Computed values

- amorphous InGaZnO4 generated with a cooling rate of 3 K/ps, Zn atom (bonded to 4 O; 2.44 Å from the defect) at interstitial H (charge +1; as a hydroxyl; nearest metals Zn at 2.4 Å, Zn at 2.4 Å, In at 2.6 Å, Zn at 2.7 Å and In at 2.9 Å): r²SCAN (remark: not checked against measurements; a learned potential made the glass; without the cell's charged background, about 0.2 eV higher per unit of positive charge; with the core hole its sign may differ) initial-state Zn 1s binding-energy shift (relative to its element's mean in the defect-free film) 0.18 eV, initial-state Zn 1s binding-energy shift (relative to the same atom without the defect) 0.21 eV